DFT results

When the SiGe (Ge content 28.125%)/SiGe (Ge content 3.125%) interface, coherently strained to (001)-oriented Si is calculated with HSE06+SOC, the ΔEc (Si0.96875Ge0.03125 relative to Si0.71875Ge0.28125) is -0.081 eV, the ΔEv (Si0.71875Ge0.28125 relative to Si0.96875Ge0.03125) is 0.263 eV, the theoretical Eg(Si0.71875Ge0.28125) is 0.915 eV and the theoretical Eg(Si0.96875Ge0.03125) is 1.097 eV.